Calculated properties

Formula; System; Method; Remark; Y 5s share of the extra electron's orbital in the relaxed anion [%]; Y 4d share of the extra electron's orbital in the relaxed anion [%]; Share of the extra electron's orbital in the relaxed anion that lies outside the free atoms' occupied shells [%]; Root-mean-square radius of the extra electron's orbital in the relaxed anion [Å]
gaseous Y(OAc)3; name: tris(acetato)yttrium; ωB97M-V//ωB97X-D3(BJ); the ion is at best metastable; 37; 22; 35; 3.0